Simulation summary

Sc₂TiMnC₄ (Immm)
functional: PBE
K0: 183 GPa

Li3GaO3 (Pm-3m)
functional: r²SCAN+rVV10
magnetization M: 0.00 μB per atom

Fe2HfBr10 (P2/c)
functional: r²SCAN+rVV10
formation energy per atom: -1.02 eV/atom

LiHgVO₄ (P1)
functional: r2SCAN
volume: 14.2 Å³/atom

Pd7Ga (P-6m2)
functional: PBE
K0: 163 GPa

Mg2ThTe4 (I422)
functional: HSE06
theoretical bandgap energy: 1.06 eV

ScMnC₂ (P4/nmm)
functional: r2SCAN
maximum local magnetic moment: 2.09 μ_B
net magnetization: 0.00 T
absolute DOS spin polarization at EF: 0.0 %
energy advantage of parallel spin alignment over the best alternative arrangement: -5.6 meV per magnetic atom

Mn2O3 (C2/c)
functional: HSE06
Heyd–Scuseria–Ernzerhof (HSE06) energy gap Eg: 2.34 eV
measured: Mn2O3 (ζ, perovskite, P-1): band gap 0.45 eV (direct)

CoPtBe₂ (Fm3̄m)
functional: r2SCAN
modulus of elasticity in shear: 125 GPa
E: 317 GPa

InTaS3I (Cmc21)
functional: r²SCAN+rVV10
ρ: 5.16 g cm⁻³
formation energy ΔEcp relative to the most competing phases: 46 meV/atom
energy of cohesion: 4.52 eV/atom
DOS at the Fermi level: 0.29 per eV per atom

GdCo₂Be₂ (I4/mmm)
functional: r2SCAN
volume: 13.4 Å³/atom

Ge₂SiO₆ (P4₂/mnm)
functional: r²SCAN+rVV10
magnetization M: 0.00 μB per atom